First-principles data

r²SCAN, Reuss's bound at 300 K run on NaInS₂ (No. 122) finished: bulk modulus (Reuss bound) at 300 K calculated with r²SCAN = 22 GPa
r²SCAN, Reuss's bound at 300 K run on SrZn₂Ge₂O₇ (No. 63) finished: bulk modulus (Reuss bound) at 300 K calculated with r²SCAN = 88.2 GPa
r²SCAN, Reuss's bound at 300 K run on AlB2-type ZrB₂ finished: bulk modulus (Reuss bound) at 300 K calculated with r²SCAN = 234 GPa [measured: bulk modulus = 215 GPa (AlB2 type)]
r²SCAN+rVV10, Reuss's bound at 300 K run on corundum-type Ti2O3 (R-3c) finished: bulk modulus (Reuss bound) at 300 K calculated with r²SCAN = 230 GPa [measured: bulk modulus = 208 GPa]